DFT results

monoclinic Cu4S5TeZr2 (space group Cm) by PET-OMAD-S (machine-learned potential) (remark: doubtful: the cell and its end members may not have kept one structure) -> ΔE_mix vs. C2/m Cu2ZrTe3 and C2/m Cu2ZrS3 10.13 meV per atom